compound; symmetry; case; method; volume [Å³/atom]
PtRu2GaAl2; Cmmm; P = 2.5 GPa; DFT (PBE); 13.8
PtSnV2Se8; P3m1; -; rev-vdW-DF2; 22.1